When the etch step (*Si)3SiCl + Cl2(g) → (*Si)2SiCl2 + *SiCl (Cl2 breaking the Si-Si back bond) on Si(111), with one H on each top Si atom (1.15 nm² cell) is calculated with rev-vdW-DF2//r2SCAN+rVV10 (remark: not checked against measurements), the reactant adsorption energy before reaction (negative means binding) is -0.25 eV.